{"formula": "tetragonal BaZnCd3", "sg": "I4mm, #107", "xc": "r2SCAN+SOC", "volume per atom [Å3/atom]": 27}
{"formula": "monoclinic Sr2PN", "sg": "Cm, #8", "xc": "PET-OMAD-S (machine-learned potential)", "volume per atom [Å3/atom]": 26}
{"formula": "hexagonal HfMnGe", "sg": "P-62m, #189", "xc": "hybrid DFT (HSE06)", "calculated energy band gap [eV]": 0.0}
{"formula": "hexagonal Ta3MoN4", "sg": "P-6m2, #187", "xc": "hybrid DFT (HSE06)", "bulk modulus B [GPa]": 374}
{"formula": "orthorhombic InAl4SbAs4", "sg": "Imm2, #44", "case": "+1.5% biaxial strain in the (001) plane, other dimensions held", "xc": "DFT-PBEsol", "strain energy per atom [meV/atom]": 4.928, "⟨σ∥⟩ (tension positive) [GPa]": 2.036}
{"formula": "rhombohedral Au2RuBr6", "sg": "R-3, #148", "xc": "DFT-PBEsol", "remark": "doubtful: it includes the strain energy of another functional's geometry", "formation energy per atom [eV/atom]": -0.2}
{"formula": "Fr2MnI2Cl4", "sg": "I4/mmm", "case": "+0.5% biaxial strain in the (001) plane", "xc": "optB88-vdW+U", "maximum local spin moment [μB]": 3.809}
{"formula": "tetragonal Y2NiMg", "sg": "P4/mmm, #123", "xc": "DFT-PBEsol", "remark": "doubtful", "e-ph resistivity at 300 K (I ∥ c) [μΩ cm]": 44.10}